Computed values

| crystal | system | theory | remark | ΔE of reaction with adsorbates at infinite separation [eV] |
|---|---|---|---|---|
| reaction H2O2* → 2 OH* on Rh(111) precovered with 1.3 hfac per nm² | 1.57 nm² cell, hfac: hexafluoroacetylacetonate | rev-vdW-DF2 | not checked against measurements; an adsorbed state may be short-lived | -2.78 |
| the reaction Ir(C2H4)2(acac)* → Ir(C2H4)(acac)* + C2H4* on Ir(100) | acac: acetylacetonate | optB88-vdW//rev-vdW-DF2 | this method puts whole depositions too far uphill | -1.21 |